Simulation summary

According to r2SCAN+rVV10 shifted to the HSE06 gap, trigonal RbSrScCl$_{6}$ (P$\bar{3}$1c) has a direct-transition absorption onset at α = 1 × 10⁴ cm⁻¹ of 5.90 eV, a calculated blueshift of the absorption onset from the bandgap of 0.00 eV, a direct-transition absorption onset at α = 10 × 10⁴ cm⁻¹ of 5.91 eV, an optical absorption coefficient for vertical transitions at a wavelength of 589 nm of 0.00 per μm and a theoretical maximum power conversion efficiency of a 0.5 μm thick solar cell from direct absorption of 0.0 %.

According to r2SCAN+U+rVV10 shifted to the HSE06 gap, orthorhombic CrCl$_{2}$F (Immm) has a direct-transition absorption onset at α = 1 × 10⁴ cm⁻¹ of 4.08 eV, a calculated blueshift of the absorption onset from the bandgap of 0.35 eV, a direct-transition absorption onset at α = 10 × 10⁴ cm⁻¹ of 4.43 eV, an optical absorption coefficient for vertical transitions at a wavelength of 589 nm of 0.00 per μm and a theoretical maximum power conversion efficiency of a 0.5 μm thick solar cell from direct absorption of 0.0 %.

According to r2SCAN+rVV10 shifted to the HSE06 gap, tetragonal K$_{2}$MgGeSe$_{4}$ (I$\bar{4}$2m) has a direct-transition absorption onset at α = 1 × 10⁴ cm⁻¹ of 3.51 eV, a calculated blueshift of the absorption onset from the bandgap of 0.61 eV, a direct-transition absorption onset at α = 10 × 10⁴ cm⁻¹ of 3.67 eV, an optical absorption coefficient for vertical transitions at a wavelength of 589 nm of 0.00 per μm and a theoretical maximum power conversion efficiency of a 0.5 μm thick solar cell from direct absorption of 1.3 %.

According to r2SCAN shifted to the HSE06 gap, Al2O3 (P1) has a direct-transition absorption onset at α = 1 × 10⁴ cm⁻¹ of 6.57 eV, a calculated blueshift of the absorption onset from the bandgap of 0.45 eV, a direct-transition absorption onset at α = 10 × 10⁴ cm⁻¹ of 7.80 eV, an optical absorption coefficient for vertical transitions at a wavelength of 589 nm of 0.00 per μm and a theoretical maximum power conversion efficiency of a 0.5 μm thick solar cell from direct absorption of 0.0 %.

According to r2SCAN shifted to the HSE06 gap, triclinic KGaAs$_{2}$O$_{7}$ (P$\bar{1}$) has a direct-transition absorption onset at α = 1 × 10⁴ cm⁻¹ of 5.55 eV, a calculated blueshift of the absorption onset from the bandgap of 0.49 eV, a direct-transition absorption onset at α = 10 × 10⁴ cm⁻¹ of 6.31 eV, an optical absorption coefficient for vertical transitions at a wavelength of 589 nm of 0.00 per μm and a theoretical maximum power conversion efficiency of a 0.5 μm thick solar cell from direct absorption of 0.0 %.

At the r2SCAN+rVV10 shifted to the HSE06 gap level, monoclinic C$_{6}$H$_{14}$Bi$_{2}$I$_{8}$N$_{2}$O$_{4}$S$_{2}$ (P2$_{1}$) shows a direct-transition absorption onset at α = 1 × 10⁴ cm⁻¹ of 3.16 eV, a calculated blueshift of the absorption onset from the bandgap of 0.01 eV, a direct-transition absorption onset at α = 10 × 10⁴ cm⁻¹ of 3.41 eV, an optical absorption coefficient for vertical transitions at a wavelength of 589 nm of 0.00 per μm and a theoretical maximum power conversion efficiency of a 0.5 μm thick solar cell from direct absorption of 3.0 %.

According to r2SCAN shifted to the HSE06 gap, sodium bismuth fluoride (#123) has a direct-transition absorption onset at α = 1 × 10⁴ cm⁻¹ of 6.48 eV, a calculated blueshift of the absorption onset from the bandgap of 1.40 eV, a direct-transition absorption onset at α = 10 × 10⁴ cm⁻¹ of 7.01 eV, an optical absorption coefficient for vertical transitions at a wavelength of 589 nm of 0.00 per μm and a theoretical maximum power conversion efficiency of a 0.5 μm thick solar cell from direct absorption of 0.0 %.

According to r2SCAN+U+rVV10 shifted to the HSE06 gap, monoclinic PbCdMn$_{2}$Br$_{8}$ (P2/m) has a direct-transition absorption onset at α = 1 × 10⁴ cm⁻¹ of 3.78 eV, a calculated blueshift of the absorption onset from the bandgap of 0.42 eV, a direct-transition absorption onset at α = 10 × 10⁴ cm⁻¹ of 4.25 eV, an optical absorption coefficient for vertical transitions at a wavelength of 589 nm of 0.00 per μm and a theoretical maximum power conversion efficiency of a 0.5 μm thick solar cell from direct absorption of 0.3 %.

At the r2SCAN+rVV10 shifted to the HSE06 gap level, Cs2TbDyS4 (P-3m1) (remark: 4f levels left out) shows a direct-transition absorption onset at α = 1 × 10⁴ cm⁻¹ of 3.71 eV, a calculated blueshift of the absorption onset from the bandgap of 0.65 eV, a direct-transition absorption onset at α = 10 × 10⁴ cm⁻¹ of 3.86 eV, an optical absorption coefficient for vertical transitions at a wavelength of 589 nm of 0.00 per μm and a theoretical maximum power conversion efficiency of a 0.5 μm thick solar cell from direct absorption of 0.4 %.

At the r2SCAN+rVV10 shifted to the HSE06 gap level, hexagonal GdErH$_{2}$Br$_{4}$ (P$\bar{6}$m2) (remark: 4f levels left out) shows a direct-transition absorption onset at α = 1 × 10⁴ cm⁻¹ of 4.98 eV, a calculated blueshift of the absorption onset from the bandgap of 0.40 eV, a direct-transition absorption onset at α = 10 × 10⁴ cm⁻¹ of 5.52 eV, an optical absorption coefficient for vertical transitions at a wavelength of 589 nm of 0.00 per μm and a theoretical maximum power conversion efficiency of a 0.5 μm thick solar cell from direct absorption of 0.0 %.

According to r2SCAN+rVV10 shifted to the HSE06 gap, orthorhombic Cs$_{2}$ZnHfS$_{4}$ (Fddd) has a direct-transition absorption onset at α = 1 × 10⁴ cm⁻¹ of 4.43 eV, a calculated blueshift of the absorption onset from the bandgap of 0.19 eV, a direct-transition absorption onset at α = 10 × 10⁴ cm⁻¹ of 4.68 eV, an optical absorption coefficient for vertical transitions at a wavelength of 589 nm of 0.00 per μm and a theoretical maximum power conversion efficiency of a 0.5 μm thick solar cell from direct absorption of 0.0 %.

At the r2SCAN shifted to the HSE06 gap+SOC level, monoclinic MgTeCl$_{6}$ (C2/m) shows a direct-transition absorption onset at α = 1 × 10⁴ cm⁻¹ of 3.38 eV, a calculated blueshift of the absorption onset from the bandgap of 0.27 eV, a direct-transition absorption onset at α = 10 × 10⁴ cm⁻¹ of 3.45 eV, an optical absorption coefficient for vertical transitions at a wavelength of 589 nm of 0.00 per μm and a theoretical maximum power conversion efficiency of a 0.5 μm thick solar cell from direct absorption of 1.7 %.

According to r2SCAN+U shifted to the HSE06 gap, Ca2FeSbO6 (I4/m) has a direct-transition absorption onset at α = 1 × 10⁴ cm⁻¹ of 4.09 eV, a calculated blueshift of the absorption onset from the bandgap of 0.55 eV, a direct-transition absorption onset at α = 10 × 10⁴ cm⁻¹ of 4.37 eV, an optical absorption coefficient for vertical transitions at a wavelength of 589 nm of 0.00 per μm and a theoretical maximum power conversion efficiency of a 0.5 μm thick solar cell from direct absorption of 0.0 %.

At the r2SCAN+rVV10 shifted to the HSE06 gap level, trigonal RbYZnCl$_{6}$ (P$\bar{3}$1c) shows a direct-transition absorption onset at α = 1 × 10⁴ cm⁻¹ of 5.97 eV, a calculated blueshift of the absorption onset from the bandgap of 0.02 eV, a direct-transition absorption onset at α = 10 × 10⁴ cm⁻¹ of 6.30 eV, an optical absorption coefficient for vertical transitions at a wavelength of 589 nm of 0.00 per μm and a theoretical maximum power conversion efficiency of a 0.5 μm thick solar cell from direct absorption of 0.0 %.

According to r2SCAN+rVV10 shifted to the HSE06 gap, C17H16ClCuN3O2 (P21) has a direct-transition absorption onset at α = 1 × 10⁴ cm⁻¹ of 2.95 eV, a calculated blueshift of the absorption onset from the bandgap of 0.01 eV, a direct-transition absorption onset at α = 10 × 10⁴ cm⁻¹ of 4.54 eV, an optical absorption coefficient for vertical transitions at a wavelength of 589 nm of 0.00 per μm and a theoretical maximum power conversion efficiency of a 0.5 μm thick solar cell from direct absorption of 2.1 %.

At the r2SCAN+rVV10 shifted to the HSE06 gap level, orthorhombic CsK$_{2}$GaBr$_{4}$ (Cmcm) shows a direct-transition absorption onset at α = 1 × 10⁴ cm⁻¹ of 3.73 eV, a calculated blueshift of the absorption onset from the bandgap of 0.04 eV, a direct-transition absorption onset at α = 10 × 10⁴ cm⁻¹ of 3.78 eV, an optical absorption coefficient for vertical transitions at a wavelength of 589 nm of 0.00 per μm and a theoretical maximum power conversion efficiency of a 0.5 μm thick solar cell from direct absorption of 0.5 %.

At the r2SCAN+rVV10 shifted to the HSE06 gap level, triclinic C$_{12}$H$_{24}$CdCl$_{6}$N$_{4}$O$_{2}$ (P$\bar{1}$) shows a direct-transition absorption onset at α = 1 × 10⁴ cm⁻¹ of 3.89 eV, a calculated blueshift of the absorption onset from the bandgap of 0.03 eV, a direct-transition absorption onset at α = 10 × 10⁴ cm⁻¹ of 5.04 eV, an optical absorption coefficient for vertical transitions at a wavelength of 589 nm of 0.00 per μm and a theoretical maximum power conversion efficiency of a 0.5 μm thick solar cell from direct absorption of 0.1 %.

According to r2SCAN shifted to the HSE06 gap, monoclinic KLiV$_{2}$O$_{6}$ (C2/c) has a direct-transition absorption onset at α = 1 × 10⁴ cm⁻¹ of 4.63 eV, a calculated blueshift of the absorption onset from the bandgap of 0.06 eV, a direct-transition absorption onset at α = 10 × 10⁴ cm⁻¹ of 4.77 eV, an optical absorption coefficient for vertical transitions at a wavelength of 589 nm of 0.00 per μm and a theoretical maximum power conversion efficiency of a 0.5 μm thick solar cell from direct absorption of 0.0 %.

At the r2SCAN shifted to the HSE06 gap level, monoclinic Mg$_{2}$ZnS$_{3}$ (Cc) shows a direct-transition absorption onset at α = 1 × 10⁴ cm⁻¹ of 4.13 eV, a calculated blueshift of the absorption onset from the bandgap of 0.03 eV, a direct-transition absorption onset at α = 10 × 10⁴ cm⁻¹ of 5.05 eV, an optical absorption coefficient for vertical transitions at a wavelength of 589 nm of 0.00 per μm and a theoretical maximum power conversion efficiency of a 0.5 μm thick solar cell from direct absorption of 0.0 %.

According to r2SCAN+rVV10 shifted to the HSE06 gap, monoclinic C$_{14}$H$_{19}$NO (P2$_{1}$) has a direct-transition absorption onset at α = 1 × 10⁴ cm⁻¹ of 4.99 eV, a calculated blueshift of the absorption onset from the bandgap of 0.07 eV, a direct-transition absorption onset at α = 10 × 10⁴ cm⁻¹ of 5.13 eV, an optical absorption coefficient for vertical transitions at a wavelength of 589 nm of 0.00 per μm and a theoretical maximum power conversion efficiency of a 0.5 μm thick solar cell from direct absorption of 0.0 %.

According to r2SCAN+U shifted to the HSE06 gap, BaNi2F8 (C2) has a direct-transition absorption onset at α = 1 × 10⁴ cm⁻¹ of 2.99 eV, a calculated blueshift of the absorption onset from the bandgap of 0.10 eV, a direct-transition absorption onset at α = 10 × 10⁴ cm⁻¹ of 3.02 eV, an optical absorption coefficient for vertical transitions at a wavelength of 589 nm of 0.00 per μm and a theoretical maximum power conversion efficiency of a 0.5 μm thick solar cell from direct absorption of 4.5 %.

According to r2SCAN+rVV10 shifted to the HSE06 gap, Cs3NaIn2Br6 (C2/m) has a direct-transition absorption onset at α = 1 × 10⁴ cm⁻¹ of 3.77 eV, a calculated blueshift of the absorption onset from the bandgap of 0.35 eV, a direct-transition absorption onset at α = 10 × 10⁴ cm⁻¹ of 4.06 eV, an optical absorption coefficient for vertical transitions at a wavelength of 589 nm of 0.00 per μm and a theoretical maximum power conversion efficiency of a 0.5 μm thick solar cell from direct absorption of 0.3 %.

According to r2SCAN shifted to the HSE06 gap+SOC, RbTlGa2Cl8 (R-3) has a direct-transition absorption onset at α = 1 × 10⁴ cm⁻¹ of 5.95 eV, a calculated blueshift of the absorption onset from the bandgap of 0.17 eV, a direct-transition absorption onset at α = 10 × 10⁴ cm⁻¹ of 5.95 eV, an optical absorption coefficient for vertical transitions at a wavelength of 589 nm of 0.00 per μm and a theoretical maximum power conversion efficiency of a 0.5 μm thick solar cell from direct absorption of 0.0 %.

At the r2SCAN+U shifted to the HSE06 gap level, mullite-type NdMn$_{2}$O$_{5}$ (remark: 4f levels left out) shows a direct-transition absorption onset at α = 1 × 10⁴ cm⁻¹ of 3.35 eV, a calculated blueshift of the absorption onset from the bandgap of 0.24 eV, a direct-transition absorption onset at α = 10 × 10⁴ cm⁻¹ of 3.71 eV, an optical absorption coefficient for vertical transitions at a wavelength of 589 nm of 0.00 per μm and a theoretical maximum power conversion efficiency of a 0.5 μm thick solar cell from direct absorption of 2.2 %.

According to r2SCAN+U shifted to the HSE06 gap, trigonal RbFeMo$_{2}$O$_{8}$ (rubidium iron molybdate) (P$\bar{3}$) has a direct-transition absorption onset at α = 1 × 10⁴ cm⁻¹ of 4.07 eV, a calculated blueshift of the absorption onset from the bandgap of 0.12 eV, a direct-transition absorption onset at α = 10 × 10⁴ cm⁻¹ of 4.36 eV, an optical absorption coefficient for vertical transitions at a wavelength of 589 nm of 0.00 per μm and a theoretical maximum power conversion efficiency of a 0.5 μm thick solar cell from direct absorption of 0.0 %.

At the r2SCAN shifted to the HSE06 gap level, BaBi2Nb2O9 (Cmc21) shows a direct-transition absorption onset at α = 1 × 10⁴ cm⁻¹ of 4.49 eV, a calculated blueshift of the absorption onset from the bandgap of 0.87 eV, a direct-transition absorption onset at α = 10 × 10⁴ cm⁻¹ of 4.87 eV, an optical absorption coefficient for vertical transitions at a wavelength of 589 nm of 0.00 per μm and a theoretical maximum power conversion efficiency of a 0.5 μm thick solar cell from direct absorption of 0.0 %.

At the r2SCAN shifted to the HSE06 gap level, monoclinic Cs$_{2}$MgBe$_{2}$S$_{4}$ (C2/m) shows a direct-transition absorption onset at α = 1 × 10⁴ cm⁻¹ of 4.38 eV, a calculated blueshift of the absorption onset from the bandgap of 0.58 eV, a direct-transition absorption onset at α = 10 × 10⁴ cm⁻¹ of 4.84 eV, an optical absorption coefficient for vertical transitions at a wavelength of 589 nm of 0.00 per μm and a theoretical maximum power conversion efficiency of a 0.5 μm thick solar cell from direct absorption of 0.0 %.

According to r2SCAN+U shifted to the HSE06 gap, triclinic Li$_{2}$CoW$_{2}$O$_{8}$ (P$\bar{1}$) has a direct-transition absorption onset at α = 1 × 10⁴ cm⁻¹ of 4.25 eV, a calculated blueshift of the absorption onset from the bandgap of 0.21 eV, a direct-transition absorption onset at α = 10 × 10⁴ cm⁻¹ of 4.55 eV, an optical absorption coefficient for vertical transitions at a wavelength of 589 nm of 0.00 per μm and a theoretical maximum power conversion efficiency of a 0.5 μm thick solar cell from direct absorption of 0.0 %.

According to r2SCAN shifted to the HSE06 gap+SOC, orthorhombic BiMg$_{2}$VO$_{6}$ (Cmcm) has a direct-transition absorption onset at α = 1 × 10⁴ cm⁻¹ of 4.65 eV, a calculated blueshift of the absorption onset from the bandgap of 0.27 eV, a direct-transition absorption onset at α = 10 × 10⁴ cm⁻¹ of 4.90 eV, an optical absorption coefficient for vertical transitions at a wavelength of 589 nm of 0.00 per μm and a theoretical maximum power conversion efficiency of a 0.5 μm thick solar cell from direct absorption of 0.0 %.

According to r2SCAN+rVV10 shifted to the HSE06 gap, orthorhombic C$_{6}$H$_{5}$BrN$_{2}$O$_{2}$ (Pna2$_{1}$) has a direct-transition absorption onset at α = 1 × 10⁴ cm⁻¹ of 2.84 eV, a calculated blueshift of the absorption onset from the bandgap of 0.00 eV, a direct-transition absorption onset at α = 10 × 10⁴ cm⁻¹ of 2.87 eV, an optical absorption coefficient for vertical transitions at a wavelength of 589 nm of 0.00 per μm and a theoretical maximum power conversion efficiency of a 0.5 μm thick solar cell from direct absorption of 6.3 %.

According to r2SCAN+U shifted to the HSE06 gap, monoclinic BaCeCl$_{5}$ (C2/c) has a direct-transition absorption onset at α = 1 × 10⁴ cm⁻¹ of 6.06 eV, a calculated blueshift of the absorption onset from the bandgap of 1.45 eV, a direct-transition absorption onset at α = 10 × 10⁴ cm⁻¹ of 7.20 eV, an optical absorption coefficient for vertical transitions at a wavelength of 589 nm of 0.00 per μm and a theoretical maximum power conversion efficiency of a 0.5 μm thick solar cell from direct absorption of 0.0 %.

At the r2SCAN shifted to the HSE06 gap+SOC level, trigonal Fr$_{2}$PbF$_{6}$ (P$\bar{3}$m1) shows a direct-transition absorption onset at α = 1 × 10⁴ cm⁻¹ of 5.41 eV, a calculated blueshift of the absorption onset from the bandgap of 0.10 eV, a direct-transition absorption onset at α = 10 × 10⁴ cm⁻¹ of 5.76 eV, an optical absorption coefficient for vertical transitions at a wavelength of 589 nm of 0.00 per μm and a theoretical maximum power conversion efficiency of a 0.5 μm thick solar cell from direct absorption of 0.0 %.